Relaxed structures from a DFT study of the reaction AsH* → As* + H* (decomposition of an adsorbed fragment; the group's H moves to a surface Ge atom that is bonded to its site) bridging neighbouring atoms of two dimers in one row (Ge and Ge) on otherwise clean Si(001)-2×1, with its top layer of Ge

They can include metastable forms, forms that only their symmetry keeps from distorting, and reference structures, such as a clean host or a free molecule. Many lattices were held, and may come from another functional. Learned potentials proposed many of the starting structures, and made any amorphous part.

A slab (1 As, 16 Ge, 33 H and 96 Si atoms), relaxed in r2SCAN+rVV10 with the first 64 atoms held:
146
Lattice="15.3748 0 0 0 15.3748 0 0 0 22.5" pbc="T T F"
H 1.922 0.789 6
H 5.766 0.789 6
H 9.609 0.789 6
H 13.453 0.789 6
H 1.922 3.055 6
H 5.766 3.055 6
H 9.609 3.055 6
H 13.453 3.055 6
H 1.922 4.633 6
H 5.766 4.633 6
H 9.609 4.633 6
H 13.453 4.633 6
H 1.922 6.899 6
H 5.766 6.899 6
H 9.609 6.899 6
H 13.453 6.899 6
H 1.922 8.476 6
H 5.766 8.476 6
H 9.609 8.476 6
H 13.453 8.476 6
H 1.922 10.742 6
H 5.766 10.742 6
H 9.609 10.742 6
H 13.453 10.742 6
H 1.922 12.32 6
H 5.766 12.32 6
H 9.609 12.32 6
H 13.453 12.32 6
H 1.922 14.586 6
H 5.766 14.586 6
H 9.609 14.586 6
H 13.453 14.586 6
Si 1.922 1.922 6.968
Si 5.766 1.922 6.968
Si 9.609 1.922 6.968
Si 13.453 1.922 6.968
Si 1.922 5.766 6.968
Si 5.766 5.766 6.968
Si 9.609 5.766 6.968
Si 13.453 5.766 6.968
Si 1.922 9.609 6.968
Si 5.766 9.609 6.968
Si 9.609 9.609 6.968
Si 13.453 9.609 6.968
Si 1.922 13.453 6.968
Si 5.766 13.453 6.968
Si 9.609 13.453 6.968
Si 13.453 13.453 6.968
Si 0 1.922 8.327
Si 3.844 1.922 8.327
Si 7.687 1.922 8.327
Si 11.531 1.922 8.327
Si 0 5.766 8.327
Si 3.844 5.766 8.327
Si 7.687 5.766 8.327
Si 11.531 5.766 8.327
Si 0 9.609 8.327
Si 3.844 9.609 8.327
Si 7.687 9.609 8.327
Si 11.531 9.609 8.327
Si 0 13.453 8.327
Si 3.844 13.453 8.327
Si 7.687 13.453 8.327
Si 11.531 13.453 8.327
Si 3.891 -0.001 9.684
Si 15.351 0.001 9.683
Si 3.863 3.848 9.694
Si 7.638 3.847 9.696
Si 11.517 3.849 9.703
Si 15.313 3.845 9.685
Si 3.89 7.679 9.67
Si 7.678 7.682 9.677
Si 11.606 7.672 9.662
Si 15.371 7.685 9.678
Si 3.857 11.537 9.674
Si 7.644 11.536 9.673
Si 11.573 11.548 9.66
Si 15.333 11.534 9.679
Si 7.671 15.368 9.691
Si 11.559 15.367 9.7
Si 9.661 7.624 10.919
Si 9.619 11.556 10.911
Si 1.937 0.003 10.957
Si 1.893 3.847 10.958
Si 9.562 3.868 11.018
Si 1.952 7.687 10.959
Si 1.905 11.529 10.959
Si 9.61 15.353 11.008
Si 5.788 0.006 11.124
Si 13.464 0.009 11.121
Si 5.75 3.862 11.142
Si 13.414 3.855 11.121
Si 5.778 7.658 11.092
Si 13.491 7.681 11.104
Si 5.743 11.541 11.096
Si 13.44 11.541 11.109
Si 9.715 9.597 12.115
Si 1.912 1.924 12.292
Si 9.592 1.914 12.322
Si 1.914 5.767 12.295
Si 1.946 9.609 12.297
Si 1.91 13.454 12.285
Si 9.552 5.795 12.385
Si 5.744 9.597 12.43
Si 9.57 13.398 12.36
Si 5.761 1.927 12.521
Si 13.435 1.932 12.516
Si 13.43 5.776 12.521
Si 13.485 9.611 12.478
Si 5.739 13.45 12.516
Si 13.447 13.461 12.514
Si 5.792 5.783 12.562
Si 7.849 9.563 13.43
Si 11.479 9.447 13.702
Si 3.759 1.799 13.782
Si 11.44 1.841 13.8
Si 0.061 2.056 13.782
Si 7.742 2.083 13.818
Si 0.061 5.642 13.782
Si 3.766 5.901 13.781
Si 11.444 5.953 13.819
Si 3.8 9.476 13.79
Si 0.089 9.733 13.772
Si 0.071 13.326 13.783
Si 3.748 13.586 13.782
Si 11.458 13.612 13.821
Si 7.754 5.794 13.929
Si 7.693 13.374 13.867
Ge 0.928 0.006 14.588
Ge 2.9 3.853 14.59
Ge 10.575 3.907 14.605
Ge 0.937 7.685 14.596
Ge 2.916 11.523 14.59
Ge 10.739 11.499 14.575
Ge 8.621 0.053 14.669
Ge 8.452 7.899 15.007
Ge 8.292 11.294 14.986
Ge 3.31 0.006 15.396
Ge 11.016 0.041 15.422
Ge 0.519 3.849 15.392
Ge 8.208 3.889 15.413
Ge 3.323 7.686 15.4
Ge 10.991 7.766 15.405
Ge 0.53 11.525 15.389
H 6.226 9.612 16.213
As 7.648 9.603 16.786

A slab (1 As, 16 Ge, 33 H and 96 Si atoms), relaxed in r2SCAN+rVV10 with the first 64 atoms held:
146
Lattice="15.3748 0 0 0 15.3748 0 0 0 25" pbc="T T F"
H 1.922 0.789 6
H 5.766 0.789 6
H 9.609 0.789 6
H 13.453 0.789 6
H 1.922 3.055 6
H 5.766 3.055 6
H 9.609 3.055 6
H 13.453 3.055 6
H 1.922 4.633 6
H 5.766 4.633 6
H 9.609 4.633 6
H 13.453 4.633 6
H 1.922 6.899 6
H 5.766 6.899 6
H 9.609 6.899 6
H 13.453 6.899 6
H 1.922 8.476 6
H 5.766 8.476 6
H 9.609 8.476 6
H 13.453 8.476 6
H 1.922 10.742 6
H 5.766 10.742 6
H 9.609 10.742 6
H 13.453 10.742 6
H 1.922 12.32 6
H 5.766 12.32 6
H 9.609 12.32 6
H 13.453 12.32 6
H 1.922 14.586 6
H 5.766 14.586 6
H 9.609 14.586 6
H 13.453 14.586 6
Si 1.922 1.922 6.968
Si 5.766 1.922 6.968
Si 9.609 1.922 6.968
Si 13.453 1.922 6.968
Si 1.922 5.766 6.968
Si 5.766 5.766 6.968
Si 9.609 5.766 6.968
Si 13.453 5.766 6.968
Si 1.922 9.609 6.968
Si 5.766 9.609 6.968
Si 9.609 9.609 6.968
Si 13.453 9.609 6.968
Si 1.922 13.453 6.968
Si 5.766 13.453 6.968
Si 9.609 13.453 6.968
Si 13.453 13.453 6.968
Si 0 1.922 8.327
Si 3.844 1.922 8.327
Si 7.687 1.922 8.327
Si 11.531 1.922 8.327
Si 0 5.766 8.327
Si 3.844 5.766 8.327
Si 7.687 5.766 8.327
Si 11.531 5.766 8.327
Si 0 9.609 8.327
Si 3.844 9.609 8.327
Si 7.687 9.609 8.327
Si 11.531 9.609 8.327
Si 0 13.453 8.327
Si 3.844 13.453 8.327
Si 7.687 13.453 8.327
Si 11.531 13.453 8.327
Si 3.891 3.844 9.685
Si 15.35 3.843 9.682
Si 7.671 3.85 9.691
Si 11.559 3.851 9.7
Si 3.859 7.681 9.674
Si 7.646 7.683 9.674
Si 11.574 7.67 9.66
Si 15.334 7.684 9.68
Si 3.891 11.54 9.671
Si 7.679 11.536 9.678
Si 11.606 11.546 9.663
Si 15.371 11.533 9.679
Si 3.862 15.37 9.694
Si 7.638 15.372 9.697
Si 11.517 15.369 9.704
Si 15.312 15.373 9.687
Si 9.62 7.663 10.911
Si 9.661 11.593 10.92
Si 1.935 3.841 10.955
Si 9.609 3.864 11.008
Si 1.908 7.69 10.958
Si 1.952 11.534 10.959
Si 9.563 15.348 11.02
Si 1.892 15.373 10.958
Si 5.787 3.837 11.124
Si 13.464 3.833 11.12
Si 5.743 7.677 11.096
Si 13.441 7.678 11.11
Si 13.491 11.538 11.105
Si 5.778 11.56 11.094
Si 5.749 15.355 11.142
Si 13.412 15.362 11.125
Si 9.717 9.621 12.116
Si 1.912 1.921 12.292
Si 9.594 1.927 12.321
Si 1.909 5.764 12.284
Si 1.947 9.611 12.294
Si 1.913 13.453 12.297
Si 9.569 5.82 12.359
Si 5.744 9.62 12.431
Si 9.553 13.422 12.389
Si 5.759 1.914 12.522
Si 13.436 1.911 12.519
Si 5.738 5.768 12.516
Si 13.448 5.756 12.513
Si 13.484 9.608 12.48
Si 13.427 13.44 12.525
Si 5.791 13.435 12.564
Si 7.849 9.651 13.43
Si 11.479 9.775 13.708
Si 0.063 1.786 13.785
Si 7.742 1.755 13.815
Si 3.757 2.047 13.785
Si 11.439 2.001 13.802
Si 3.746 5.634 13.781
Si 11.458 5.604 13.818
Si 0.07 5.889 13.783
Si 0.09 9.484 13.77
Si 3.799 9.746 13.79
Si 3.765 13.321 13.784
Si 11.443 13.261 13.827
Si 0.06 13.574 13.784
Si 7.692 5.843 13.866
Si 7.753 13.424 13.932
Ge 0.929 3.835 14.594
Ge 2.914 7.697 14.587
Ge 10.739 7.718 14.569
Ge 0.94 11.532 14.598
Ge 10.576 15.31 14.613
Ge 2.899 15.369 14.596
Ge 8.619 3.787 14.661
Ge 8.293 7.921 14.988
Ge 8.45 11.317 15.007
Ge 3.312 3.841 15.4
Ge 11.01 3.803 15.421
Ge 0.528 7.692 15.387
Ge 3.325 11.534 15.404
Ge 10.988 11.451 15.419
Ge 8.207 15.329 15.417
Ge 0.517 15.367 15.395
H 6.225 9.601 16.211
As 7.646 9.613 16.787

A slab (1 As, 16 Ge, 33 H and 96 Si atoms), relaxed in r2SCAN+rVV10 with the first 64 atoms held:
146
Lattice="15.3748 0 0 0 15.3748 0 0 0 25" pbc="T T F"
H 1.922 0.789 6
H 5.766 0.789 6
H 9.609 0.789 6
H 13.453 0.789 6
H 1.922 3.055 6
H 5.766 3.055 6
H 9.609 3.055 6
H 13.453 3.055 6
H 1.922 4.633 6
H 5.766 4.633 6
H 9.609 4.633 6
H 13.453 4.633 6
H 1.922 6.899 6
H 5.766 6.899 6
H 9.609 6.899 6
H 13.453 6.899 6
H 1.922 8.476 6
H 5.766 8.476 6
H 9.609 8.476 6
H 13.453 8.476 6
H 1.922 10.742 6
H 5.766 10.742 6
H 9.609 10.742 6
H 13.453 10.742 6
H 1.922 12.32 6
H 5.766 12.32 6
H 9.609 12.32 6
H 13.453 12.32 6
H 1.922 14.586 6
H 5.766 14.586 6
H 9.609 14.586 6
H 13.453 14.586 6
Si 1.922 1.922 6.968
Si 5.766 1.922 6.968
Si 9.609 1.922 6.968
Si 13.453 1.922 6.968
Si 1.922 5.766 6.968
Si 5.766 5.766 6.968
Si 9.609 5.766 6.968
Si 13.453 5.766 6.968
Si 1.922 9.609 6.968
Si 5.766 9.609 6.968
Si 9.609 9.609 6.968
Si 13.453 9.609 6.968
Si 1.922 13.453 6.968
Si 5.766 13.453 6.968
Si 9.609 13.453 6.968
Si 13.453 13.453 6.968
Si 0 1.922 8.327
Si 3.844 1.922 8.327
Si 7.687 1.922 8.327
Si 11.531 1.922 8.327
Si 0 5.766 8.327
Si 3.844 5.766 8.327
Si 7.687 5.766 8.327
Si 11.531 5.766 8.327
Si 0 9.609 8.327
Si 3.844 9.609 8.327
Si 7.687 9.609 8.327
Si 11.531 9.609 8.327
Si 0 13.453 8.327
Si 3.844 13.453 8.327
Si 7.687 13.453 8.327
Si 11.531 13.453 8.327
Si 15.314 0 9.683
Si 3.892 3.844 9.684
Si 7.671 3.85 9.693
Si 15.351 3.843 9.682
Si 11.559 3.851 9.701
Si 3.855 7.681 9.672
Si 7.645 7.683 9.675
Si 11.571 7.671 9.661
Si 15.33 7.684 9.679
Si 3.889 11.54 9.67
Si 7.675 11.536 9.677
Si 11.601 11.546 9.665
Si 15.369 11.534 9.678
Si 3.864 15.37 9.695
Si 7.639 15.372 9.697
Si 11.518 15.37 9.703
Si 9.617 7.663 10.916
Si 9.654 11.594 10.923
Si 1.893 -0.001 10.956
Si 1.937 3.841 10.956
Si 9.61 3.862 11.012
Si 1.904 7.688 10.957
Si 1.949 11.535 10.957
Si 9.563 15.344 11.02
Si 5.787 3.836 11.125
Si 13.465 3.835 11.121
Si 5.74 7.674 11.093
Si 13.438 7.679 11.11
Si 13.489 11.543 11.104
Si 5.776 11.561 11.092
Si 5.751 15.352 11.144
Si 13.416 15.367 11.119
Si 9.71 9.622 12.122
Si 1.912 1.92 12.291
Si 9.592 1.923 12.323
Si 1.909 5.764 12.286
Si 1.939 9.611 12.29
Si 1.911 13.454 12.295
Si 9.567 5.819 12.363
Si 5.737 9.619 12.424
Si 9.547 13.421 12.392
Si 5.76 1.913 12.522
Si 13.436 1.913 12.519
Si 5.738 5.767 12.514
Si 13.45 5.758 12.515
Si 13.485 9.612 12.477
Si 13.43 13.449 12.519
Si 5.793 13.432 12.568
Si 7.837 9.65 13.432
Si 11.479 9.783 13.704
Si 0.063 1.788 13.785
Si 7.741 1.754 13.818
Si 3.757 2.044 13.784
Si 11.439 2.004 13.804
Si 3.747 5.634 13.781
Si 11.459 5.604 13.818
Si 0.071 5.892 13.787
Si 0.088 9.486 13.771
Si 3.791 9.743 13.782
Si 3.763 13.318 13.782
Si 11.446 13.277 13.817
Si 0.058 13.578 13.783
Si 7.689 5.849 13.871
Si 7.752 13.416 13.944
Ge 0.931 3.837 14.594
Ge 2.912 7.697 14.587
Ge 10.748 7.722 14.562
Ge 0.94 11.535 14.594
Ge 10.574 15.319 14.621
Ge 2.896 15.366 14.595
Ge 8.613 3.79 14.66
Ge 8.306 7.923 14.992
Ge 8.468 11.308 15.014
Ge 3.313 3.84 15.398
Ge 11.004 3.806 15.419
Ge 0.528 7.697 15.39
Ge 3.325 11.531 15.398
Ge 11 11.464 15.41
Ge 8.204 15.329 15.424
Ge 0.515 15.37 15.396
As 7.559 9.605 16.728
H 8.838 9.543 17.559

A slab (1 As, 16 Ge, 33 H and 96 Si atoms), relaxed in r2SCAN+rVV10 with the first 64 atoms held:
146
Lattice="15.3748 0 0 0 15.3748 0 0 0 25" pbc="T T F"
H 1.922 0.789 6
H 5.766 0.789 6
H 9.609 0.789 6
H 13.453 0.789 6
H 1.922 3.055 6
H 5.766 3.055 6
H 9.609 3.055 6
H 13.453 3.055 6
H 1.922 4.633 6
H 5.766 4.633 6
H 9.609 4.633 6
H 13.453 4.633 6
H 1.922 6.899 6
H 5.766 6.899 6
H 9.609 6.899 6
H 13.453 6.899 6
H 1.922 8.476 6
H 5.766 8.476 6
H 9.609 8.476 6
H 13.453 8.476 6
H 1.922 10.742 6
H 5.766 10.742 6
H 9.609 10.742 6
H 13.453 10.742 6
H 1.922 12.32 6
H 5.766 12.32 6
H 9.609 12.32 6
H 13.453 12.32 6
H 1.922 14.586 6
H 5.766 14.586 6
H 9.609 14.586 6
H 13.453 14.586 6
Si 1.922 1.922 6.968
Si 5.766 1.922 6.968
Si 9.609 1.922 6.968
Si 13.453 1.922 6.968
Si 1.922 5.766 6.968
Si 5.766 5.766 6.968
Si 9.609 5.766 6.968
Si 13.453 5.766 6.968
Si 1.922 9.609 6.968
Si 5.766 9.609 6.968
Si 9.609 9.609 6.968
Si 13.453 9.609 6.968
Si 1.922 13.453 6.968
Si 5.766 13.453 6.968
Si 9.609 13.453 6.968
Si 13.453 13.453 6.968
Si 0 1.922 8.327
Si 3.844 1.922 8.327
Si 7.687 1.922 8.327
Si 11.531 1.922 8.327
Si 0 5.766 8.327
Si 3.844 5.766 8.327
Si 7.687 5.766 8.327
Si 11.531 5.766 8.327
Si 0 9.609 8.327
Si 3.844 9.609 8.327
Si 7.687 9.609 8.327
Si 11.531 9.609 8.327
Si 0 13.453 8.327
Si 3.844 13.453 8.327
Si 7.687 13.453 8.327
Si 11.531 13.453 8.327
Si 15.32 0 9.682
Si 3.893 3.843 9.683
Si 15.353 3.843 9.684
Si 7.679 3.851 9.698
Si 11.56 3.853 9.705
Si 3.858 7.681 9.673
Si 7.646 7.681 9.676
Si 11.57 7.671 9.664
Si 15.336 7.683 9.679
Si 3.887 11.539 9.67
Si 7.665 11.538 9.668
Si 11.596 11.546 9.664
Si 15.368 11.534 9.682
Si 3.866 15.371 9.694
Si 7.639 15.372 9.696
Si 11.522 15.37 9.702
Si 9.617 7.659 10.921
Si 9.641 11.595 10.908
Si 1.939 3.841 10.956
Si 9.618 3.872 11.028
Si 1.909 7.69 10.96
Si 1.95 11.532 10.961
Si 1.897 15.373 10.958
Si 9.567 15.354 11.015
Si 5.788 3.835 11.122
Si 13.466 3.836 11.125
Si 5.742 7.671 11.094
Si 13.444 7.673 11.108
Si 13.482 11.54 11.107
Si 5.774 11.555 11.092
Si 5.752 15.355 11.143
Si 13.422 15.373 11.115
Si 9.697 9.63 12.102
Si 1.915 1.921 12.291
Si 9.593 1.924 12.333
Si 1.917 5.764 12.287
Si 1.954 9.61 12.298
Si 1.918 13.453 12.297
Si 9.577 5.83 12.394
Si 5.748 9.614 12.427
Si 9.538 13.424 12.368
Si 5.761 1.915 12.522
Si 13.44 1.913 12.524
Si 5.742 5.761 12.512
Si 13.461 5.758 12.522
Si 13.511 9.605 12.475
Si 13.455 13.455 12.512
Si 5.786 13.433 12.559
Si 7.842 9.635 13.45
Si 11.475 9.656 13.656
Si 0.069 1.79 13.787
Si 7.742 1.777 13.821
Si 3.76 2.044 13.785
Si 11.445 2.016 13.814
Si 3.754 5.63 13.781
Si 11.486 5.597 13.847
Si 0.083 5.894 13.789
Si 0.104 9.482 13.781
Si 3.81 9.739 13.791
Si 3.766 13.312 13.789
Si 11.449 13.384 13.78
Si 0.072 13.576 13.79
Si 7.68 5.869 13.878
Si 7.748 13.43 13.931
Ge 0.938 3.839 14.596
Ge 2.931 7.694 14.593
Ge 10.641 7.658 14.588
Ge 0.953 11.532 14.602
Ge 2.903 15.364 14.595
Ge 10.532 0.001 14.653
Ge 8.599 3.818 14.665
Ge 10.742 11.465 15.041
Ge 8.207 7.947 15.069
Ge 8.238 11.295 15.088
Ge 3.319 3.838 15.401
Ge 10.993 3.805 15.426
Ge 0.544 7.691 15.397
Ge 3.341 11.523 15.411
Ge 8.162 15.339 15.436
Ge 0.522 15.373 15.399
H 11.422 11.399 16.42
As 7.688 9.603 16.814

A slab (1 As, 16 Ge, 35 H and 96 Si atoms), relaxed in r2SCAN+rVV10 with the first 64 atoms held:
148
Lattice="15.3748 0 0 0 15.3748 0 0 0 25" pbc="T T F"
H 1.922 0.789 6
H 5.766 0.789 6
H 9.609 0.789 6
H 13.453 0.789 6
H 1.922 3.055 6
H 5.766 3.055 6
H 9.609 3.055 6
H 13.453 3.055 6
H 1.922 4.633 6
H 5.766 4.633 6
H 9.609 4.633 6
H 13.453 4.633 6
H 1.922 6.899 6
H 5.766 6.899 6
H 9.609 6.899 6
H 13.453 6.899 6
H 1.922 8.476 6
H 5.766 8.476 6
H 9.609 8.476 6
H 13.453 8.476 6
H 1.922 10.742 6
H 5.766 10.742 6
H 9.609 10.742 6
H 13.453 10.742 6
H 1.922 12.32 6
H 5.766 12.32 6
H 9.609 12.32 6
H 13.453 12.32 6
H 1.922 14.586 6
H 5.766 14.586 6
H 9.609 14.586 6
H 13.453 14.586 6
Si 1.922 1.922 6.968
Si 5.766 1.922 6.968
Si 9.609 1.922 6.968
Si 13.453 1.922 6.968
Si 1.922 5.766 6.968
Si 5.766 5.766 6.968
Si 9.609 5.766 6.968
Si 13.453 5.766 6.968
Si 1.922 9.609 6.968
Si 5.766 9.609 6.968
Si 9.609 9.609 6.968
Si 13.453 9.609 6.968
Si 1.922 13.453 6.968
Si 5.766 13.453 6.968
Si 9.609 13.453 6.968
Si 13.453 13.453 6.968
Si 0 1.922 8.327
Si 3.844 1.922 8.327
Si 7.687 1.922 8.327
Si 11.531 1.922 8.327
Si 0 5.766 8.327
Si 3.844 5.766 8.327
Si 7.687 5.766 8.327
Si 11.531 5.766 8.327
Si 0 9.609 8.327
Si 3.844 9.609 8.327
Si 7.687 9.609 8.327
Si 11.531 9.609 8.327
Si 0 13.453 8.327
Si 3.844 13.453 8.327
Si 7.687 13.453 8.327
Si 11.531 13.453 8.327
Si 15.318 0 9.685
Si 3.892 3.846 9.689
Si 7.67 3.844 9.688
Si 15.343 3.845 9.689
Si 11.554 3.85 9.704
Si 3.858 7.681 9.676
Si 7.647 7.683 9.674
Si 11.572 7.67 9.661
Si 15.333 7.684 9.681
Si 3.89 11.539 9.672
Si 7.672 11.537 9.671
Si 11.599 11.547 9.662
Si 15.366 11.533 9.682
Si 3.865 15.372 9.694
Si 7.639 15.372 9.695
Si 11.523 15.369 9.698
Si 9.618 7.643 10.913
Si 9.649 11.571 10.911
Si 1.896 0.002 10.959
Si 1.934 3.845 10.957
Si 9.6 3.86 11.008
Si 1.906 7.688 10.96
Si 1.95 11.533 10.96
Si 9.569 15.353 11.011
Si 13.417 0.003 11.118
Si 5.792 3.846 11.129
Si 13.455 3.849 11.134
Si 5.746 7.674 11.095
Si 13.442 7.671 11.111
Si 13.48 11.534 11.109
Si 5.78 11.556 11.096
Si 5.752 15.366 11.144
Si 9.728 9.608 12.107
Si 1.914 1.925 12.293
Si 9.594 1.92 12.326
Si 1.909 5.765 12.292
Si 1.951 9.611 12.296
Si 1.915 13.455 12.293
Si 9.59 5.793 12.353
Si 5.756 9.614 12.433
Si 9.541 13.416 12.353
Si 5.763 1.925 12.527
Si 13.435 1.919 12.525
Si 5.759 5.776 12.53
Si 13.417 5.766 12.541
Si 13.49 9.603 12.483
Si 13.451 13.452 12.51
Si 5.783 13.441 12.556
Si 7.868 9.623 13.43
Si 11.466 9.597 13.683
Si 0.066 1.794 13.786
Si 7.751 1.8 13.822
Si 3.76 2.054 13.788
Si 11.443 2.052 13.82
Si 3.756 5.638 13.782
Si 11.405 5.691 13.829
Si 0.06 5.895 13.784
Si 0.095 9.478 13.775
Si 3.806 9.741 13.789
Si 3.762 13.325 13.785
Si 11.439 13.403 13.775
Si 0.07 13.579 13.789
Si 7.721 5.879 13.88
Si 7.752 13.471 13.918
Ge 2.901 0.001 14.597
Ge 0.928 3.846 14.596
Ge 2.917 7.696 14.592
Ge 0.942 11.528 14.595
Ge 10.525 0.032 14.652
Ge 8.655 3.831 14.673
Ge 10.879 7.707 14.999
Ge 8.393 7.942 15.01
Ge 8.319 11.334 15.003
Ge 10.815 11.459 15.014
Ge 0.52 0.001 15.398
Ge 3.313 3.847 15.401
Ge 11.038 3.862 15.426
Ge 0.532 7.69 15.393
Ge 3.326 11.534 15.402
Ge 8.157 15.363 15.439
H 6.227 9.601 16.251
H 11.412 7.801 16.439
H 11.408 11.427 16.432
As 7.657 9.619 16.802

A slab (1 As, 16 Ge, 33 H and 96 Si atoms), relaxed in r2SCAN+rVV10 with the first 64 atoms held:
146
Lattice="15.3748 0 0 0 15.3748 0 0 0 25" pbc="T T F"
H 1.922 0.789 6
H 5.766 0.789 6
H 9.609 0.789 6
H 13.453 0.789 6
H 1.922 3.055 6
H 5.766 3.055 6
H 9.609 3.055 6
H 13.453 3.055 6
H 1.922 4.633 6
H 5.766 4.633 6
H 9.609 4.633 6
H 13.453 4.633 6
H 1.922 6.899 6
H 5.766 6.899 6
H 9.609 6.899 6
H 13.453 6.899 6
H 1.922 8.476 6
H 5.766 8.476 6
H 9.609 8.476 6
H 13.453 8.476 6
H 1.922 10.742 6
H 5.766 10.742 6
H 9.609 10.742 6
H 13.453 10.742 6
H 1.922 12.32 6
H 5.766 12.32 6
H 9.609 12.32 6
H 13.453 12.32 6
H 1.922 14.586 6
H 5.766 14.586 6
H 9.609 14.586 6
H 13.453 14.586 6
Si 1.922 1.922 6.968
Si 5.766 1.922 6.968
Si 9.609 1.922 6.968
Si 13.453 1.922 6.968
Si 1.922 5.766 6.968
Si 5.766 5.766 6.968
Si 9.609 5.766 6.968
Si 13.453 5.766 6.968
Si 1.922 9.609 6.968
Si 5.766 9.609 6.968
Si 9.609 9.609 6.968
Si 13.453 9.609 6.968
Si 1.922 13.453 6.968
Si 5.766 13.453 6.968
Si 9.609 13.453 6.968
Si 13.453 13.453 6.968
Si 0 1.922 8.327
Si 3.844 1.922 8.327
Si 7.687 1.922 8.327
Si 11.531 1.922 8.327
Si 0 5.766 8.327
Si 3.844 5.766 8.327
Si 7.687 5.766 8.327
Si 11.531 5.766 8.327
Si 0 9.609 8.327
Si 3.844 9.609 8.327
Si 7.687 9.609 8.327
Si 11.531 9.609 8.327
Si 0 13.453 8.327
Si 3.844 13.453 8.327
Si 7.687 13.453 8.327
Si 11.531 13.453 8.327
Si 15.32 0 9.682
Si 3.891 3.845 9.687
Si 7.669 3.845 9.687
Si 15.345 3.844 9.686
Si 11.552 3.851 9.704
Si 3.858 7.68 9.673
Si 7.651 7.684 9.678
Si 11.571 7.671 9.664
Si 15.333 7.684 9.679
Si 3.89 11.54 9.671
Si 7.676 11.537 9.675
Si 11.598 11.547 9.665
Si 15.367 11.533 9.681
Si 3.865 15.372 9.692
Si 7.639 15.372 9.694
Si 11.521 15.368 9.699
Si 9.622 7.65 10.927
Si 9.652 11.578 10.925
Si 1.897 0.001 10.957
Si 1.935 3.843 10.956
Si 9.598 3.866 11.008
Si 1.907 7.688 10.958
Si 1.95 11.532 10.958
Si 9.567 15.35 11.011
Si 13.42 0.002 11.115
Si 5.79 3.844 11.125
Si 13.457 3.845 11.128
Si 5.744 7.67 11.093
Si 13.443 7.671 11.111
Si 13.482 11.534 11.107
Si 5.779 11.557 11.094
Si 5.751 15.365 11.141
Si 9.725 9.616 12.129
Si 1.914 1.923 12.292
Si 9.593 1.922 12.315
Si 1.91 5.765 12.29
Si 1.952 9.61 12.293
Si 1.917 13.454 12.291
Si 9.586 5.802 12.365
Si 5.746 9.612 12.426
Si 9.54 13.418 12.373
Si 5.765 1.923 12.525
Si 13.438 1.917 12.52
Si 5.756 5.771 12.526
Si 13.425 5.762 12.534
Si 13.499 9.605 12.48
Si 13.461 13.452 12.505
Si 5.781 13.442 12.555
Si 7.849 9.627 13.429
Si 11.492 9.592 13.698
Si 0.066 1.792 13.785
Si 7.754 1.795 13.815
Si 11.44 2.038 13.802
Si 3.761 2.051 13.785
Si 3.755 5.635 13.78
Si 11.422 5.671 13.822
Si 0.063 5.894 13.783
Si 0.1 9.477 13.774
Si 3.804 9.739 13.787
Si 3.762 13.325 13.783
Si 11.461 13.399 13.781
Si 0.075 13.58 13.789
Si 7.712 5.879 13.884
Si 7.74 13.48 13.923
Ge 2.9 0 14.597
Ge 0.929 3.844 14.594
Ge 2.917 7.693 14.591
Ge 0.945 11.529 14.595
Ge 10.542 0.017 14.65
Ge 8.654 3.828 14.665
Ge 10.873 7.691 14.98
Ge 8.377 7.943 15.007
Ge 8.282 11.34 15.001
Ge 10.797 11.463 15.001
Ge 0.518 0.001 15.401
Ge 3.312 3.845 15.398
Ge 11.039 3.842 15.407
Ge 0.532 7.688 15.393
Ge 3.329 11.533 15.398
Ge 8.167 15.367 15.442
H 6.208 9.596 16.242
As 7.635 9.619 16.799
